DFT results

compound, space group, system, method, remark, result
B₂NbNi(001) surface, Pnma, 12.2 Å slab, r2SCAN+rVV10, -, DOS near EF (about ±0.2 eV) 0.498 states/eV per atom
AsS₃Sc₄(100) surface, I4/mmm, 7.8 Å slab, r2SCAN+D3(BJ)-ATM, doubtful, DOS near EF (about ±0.2 eV) 0.477 states/eV per atom
Pd₅Rh, Cmmm, -, vdW-DF-cx, -, DOS near EF (about ±0.2 eV) 2.093 states/eV per atom
Ir₂SnSr₂(100) surface, C2/c, 9.9 Å slab, LDA, -, DOS near EF (about ±0.2 eV) 0.836 states/eV per atom
Ca2PtAu, Amm2, "(010) surface, 5.8 Å film", LDA, -, DOS near EF (about ±0.2 eV) 0.470 states/eV per atom
Al₄Co₂NbRu₃(110) surface, P4mm, 6.4 Å slab, PBEsol, doubtful, DOS near EF (about ±0.2 eV) 0.923 states/eV per atom
Zr2Ge, -, "(100) film, about 8 Å thick, with Sb for the outermost Ge", r2SCAN, -, DOS near EF (about ±0.2 eV) 1.020 states/eV per atom
AlN₂SiTi₄, P6̄m2, -, r2SCAN+D3(BJ), -, DOS near EF (about ±0.2 eV) 0.430 states/eV per atom
AgPdSc(100) surface, I4mm, 8.5 Å slab, r2SCAN, doubtful, DOS near EF (about ±0.2 eV) 0.461 states/eV per atom
Be₂Hf(112̄0) surface, P6/mmm, 11.3 Å slab, r2SCAN, -, DOS near EF (about ±0.2 eV) 0.818 states/eV per atom
Ca2ScO3, Immm, "(001) surface, 9.9 Å film", HSE03, -, DOS near EF (about ±0.2 eV) 0.228 states/eV per atom
Al₄CuNi₂Pt(110) surface, P4mm, 10.3 Å slab, r2SCAN, -, DOS near EF (about ±0.2 eV) 0.356 states/eV per atom
Co₆Ge₆Sc(101̄1) surface, P6/mmm, 3.8 Å slab, LDA, -, DOS near EF (about ±0.2 eV) 0.824 states/eV per atom
Al₃Ge₂NiY₃(101̄0) surface, P6̄2m, 6.0 Å slab, optB86b-vdW, -, DOS near EF (about ±0.2 eV) 0.403 states/eV per atom
tantalum arsenide, P6₃/mmc, -, HLE17, -, DOS near EF (about ±0.2 eV) 0.398 states/eV per atom; ⟨vF⟩ 3.350 10⁵ m/s
titanium aluminide(0001) surface, R3̄m, 9.1 Å slab, v2-sregTM, -, DOS near EF (about ±0.2 eV) 0.450 states/eV per atom